Computed values

compound & space group & case & theory & remark & result \\
\hline
HF* → F* + H* on F-precovered Ru(0001) (9.8 F atoms/nm²) & - & 1.02 nm² cell & r²SCAN+rVV10//rev-vdW-DF2 & the same calculation in rev-vdW-DF2 missed its lab check on clean surfaces' barriers; the barrier may be too high, as the path starts above the reactants' lowest state; the layer rearranges into a higher form than its reference, and a lower one may exist & reverse activation energy relative to the separately adsorbed products 1.29 eV; apparent activation energy relative to the gas-phase reactant 0.82 eV \\
Pd2Si & P-62m & (10-11) surface, outer planes as cut: Pd/Pd/Pd/Pd at depths of 0.0/0.5/0.8/1.1 Å & rev-vdW-DF2 & not checked against measurements & γ_surf (at mid-range chemical potentials) 2.15 J m⁻²; γ_surf (Si-poor limit) 1.86 J m⁻²; γ_surf (Si-rich limit) 2.45 J m⁻² \\
gaseous Hf(NH2)(NMe2)2⁺ & - & cation of: amidobis(dimethylamido)hafnium & ωB97M-V//ωB97X-D3(BJ) & - & spin multiplicity of the lowest electronic state 1 \\
gas-phase ion-pair dissociation e⁻ + TeCl2 → TeCl⁺ + Cl⁻ + e⁻ & - & - & CCSD(T)//ωB97X-D3(BJ) & not checked against measurements & thermodynamic threshold (T = 0 K) 7.83 eV \\
SnO2(110) (rutile, P4_2/mnm, clean surface) & - & etch step HBr(g) → Br (on 1 Sn) + H (on 1 O) (HBr splitting its H-Br bond, starting over Sn and O), 1.29 nm² cell & rev-vdW-DF2//r²SCAN+rVV10 & not checked against measurements; sensitive to the slab's thickness & reaction energy ΔE_r (product relative to isolated reactants) -2.30 eV \\
MoF6 on Si-terminated tetragonal MoSi2(112) with 9.7 preadsorbed F atoms per nm² & - & 1.24 nm² cell & r²SCAN+rVV10//rev-vdW-DF2 & the same calculation in rev-vdW-DF2 missed its lab check on clean surfaces; the surface itself rearranges; the layer rearranges into a higher form than its reference, and a lower one may exist; an adsorbed state may be short-lived; a ligand has nearly left the adsorbed molecule; may include a further rebuilding of the surface & change in E_ads with respect to the pristine surface (positive = less strongly bound) 1.97 eV \\
gas-phase abstraction reaction of H atoms with SiH2Cl2 to give SiH2Cl and HCl & - & - & ωB97X-D3(BJ) & - & activation entropy at 298 K and 1 bar relative to the separated reactants on the doublet surface -86.6 J/(mol K); ZPE contribution to ΔH‡ relative to the separated reactants on the doublet surface 8.7 kJ/mol \\
wurtzite BeO & P63mc & Ge on Be's site, neutral, 1e20 defects/cm³, averaged over directions & r²SCAN + T-matrix and Boltzmann transport & this method missed its lab check & lattice thermal conductivity at 300 K with a boundary scattering length of 20 nm 39.7 W/mK; lattice thermal conductivity at 300 K with a boundary scattering length of 100 nm 75.8 W/mK; lattice thermal conductivity at 300 K with a boundary scattering length of 1000 nm 103 W/mK \\
OH-terminated α-cristobalite SiO2(101) bearing 4.9 single Si–OH groups per square nanometer & - & C atom (in C3H10HfNO2; bonded to 3 H and N) of the adsorbed product of the step O-Hf(NEtMe)2(OH)* + H2O → O-Hf(NEtMe)(OH)2* + HNEtMe (earlier: Hf(NEtMe)4 binds at O-H and loses NEtMe as HNEtMe, then H2O replaces the grafted group's NEtMe with OH, releasing HNEtMe), coverage 0.61 per nm² & PBEsol ΔSCF on r²SCAN+rVV10 geometries & not checked against measurements; the product may have lower forms & binding-energy offset of the C 1s photoemission line from that of C bonded to one N and 3 H in Hf(NMeEt)4 gas 0.52 eV \\
free-standing HfO2 slab (parent phase: tetragonal P42/nmc, orientation: (001), cation layers: 6) & - & indexed on a 3.6 × 3.6 × 5.2 Å cell, with 1 × (O replaced by NH) on each face per 25 Å² cell & HSE06 on r²SCAN+rVV10 geometries & not checked against measurements; it may have no barrier to the lower form; sensitive to the arrangement of H; only metastable & magnitude of the vacuum potential step across the slab 0.00 eV; ionisation potential shift relative to the clean slab (measured from the bulk valence band maximum, averaged over the two faces) -1.03 eV \\
a-InGaZnO4 (cooling rate 270 K/ps) & - & O atom (neighbours Ga at 1.86 Å (which has 5 O), Ga at 1.86 Å (3 O), Ga at 2.16 Å (5 O); 3.13 Å from the defect) at an O vacancy (charge 0; the missing O was bonded to 1 In and 2 Ga; nearest metals Ga at 1.4 Å, Ga at 1.5 Å, In at 2.3 Å, In at 3.3 Å and In at 3.7 Å) & HSE06 ΔSCF on r²SCAN geometries & not checked against measurements; a learned potential made the glass; includes a lasting rearrangement of the glass & O 1s core-level shift (CLS) from the mean O binding energy in the pristine film 0.18 eV \\
formation of PtH(SiH3)Cl2(CO) from PtCl2(CO) and SiH4 by gas-phase oxidative addition & - & - & ωB97M-V//ωB97X-D3(BJ) & this method missed its lab check on activation energies; part of the path wasn't followed, so the barrier may be higher & singlet TS enthalpy at 298 K with respect to the isolated reactants (step 2 of 2) -102.7 kJ/mol \\